Computed values

## La4ScAg3 in Pmmm
r2SCAN meta-GGA results
net spin moment: 0.04 μ_B/atom